Calculated properties

DFT-PBEsol run on Co₄FeMnNi₂ (P3m1, No. 156), -2% (0001) biaxial strain finished: lattice constant a = 2.404 Å, lattice constant c = 16.13 Å, density = 9.540 g/cm³, mean distance to the nearest neighbour = 2.396 Å, shortest distance from Mn to its first shell of neighbours = 2.371 Å, longest distance from Mn to its first shell of neighbours = 2.456 Å
DFT-PBEsol run on AlO₆Sb₂Ti (Pmm2, No. 25), at 7.5 gigapascals finished: lattice constant a = 3.690 Å, lattice constant b = 7.405 Å, lattice constant c = 4.110 Å, density = 6.127 g/cm³, mean distance to the nearest neighbour = 1.899 Å, shortest distance from Al to its first shell of neighbours = 1.776 Å
DFT-r2SCAN run on PdPt₂Si₄Ti (Pm, No. 6), -1.5% (001) biaxial strain finished: lattice constant a = 5.471 Å, lattice constant b = 3.470 Å, lattice constant c = 6.313 Å, density = 9.100 g/cm³, mean distance to the nearest neighbour = 2.450 Å, shortest distance from Si to its first shell of neighbours = 2.410 Å
DFT-PBE run on O₅SnW (Pc, No. 7) finished: lattice constant a = 3.804 Å, lattice constant b = 3.851 Å, lattice constant c = 13.69 Å, density = 6.409 g/cm³, mean distance to the nearest neighbour = 1.899 Å, β of the conventional cell = 98.70 °
PBE+D3(BJ) run on AlB₂N₃ (Amm2, No. 38), at 3 gigapascals finished: lattice constant a = 6.233 Å, lattice constant b = 2.686 Å, lattice constant c = 14.40 Å, density = 2.496 g/cm³, mean distance to the nearest neighbour = 1.541 Å, shortest distance from N to its first shell of neighbours = 1.356 Å
DFT-PBE run on Cr₂MgSe₄ (Fd-3m, No. 227), at 5 gigapascals finished: lattice constant a = 10.53 Å, density = 5.059 g/cm³, mean distance to the nearest neighbour = 2.504 Å, mean distance from the Se site to its 4 nearest neighbours = 2.508 Å
DFT-PBEsol run on AsIn₃P₂ (P3m1, No. 156) finished: lattice constant a = 4.206 Å, lattice constant c = 10.30 Å, density = 5.063 g/cm³, mean distance to the nearest neighbour = 2.559 Å
DFT-PBE run on KLiNb₂O₆ (R3, No. 146) finished: lattice constant a = 5.357 Å, lattice constant c = 18.80 Å, density = 3.496 g/cm³, mean distance to the nearest neighbour = 1.989 Å
DFT-PBE run on Cr₄FeMgO₈ (Imm2, No. 44), [100] axis strained uniaxially by +1.5% finished: lattice constant a = 6.060 Å, lattice constant b = 5.980 Å, lattice constant c = 8.190 Å, density = 4.656 g/cm³, mean distance to the nearest neighbour = 1.989 Å, shortest distance from Fe to its first shell of neighbours = 1.975 Å
DFT-PBE run on Mn21B6Pb2 (Fm-3m) finished: lattice constant a = 10.76 Å
DFT-PBEsol run on C₃Ge₂Zn₂ (R3m, No. 160) finished: lattice constant a = 3.337 Å, lattice constant c = 26.37 Å, density = 6.112 g/cm³, mean distance to the nearest neighbour = 1.982 Å
DFT-r2SCAN run on MoIr (P-3m1) finished: lattice constant a = 2.746 Å, lattice constant c = 18.50 Å, density = 15.84 g/cm³, mean distance to the nearest neighbour = 2.708 Å, shortest distance from Ir to another atom = 2.681 Å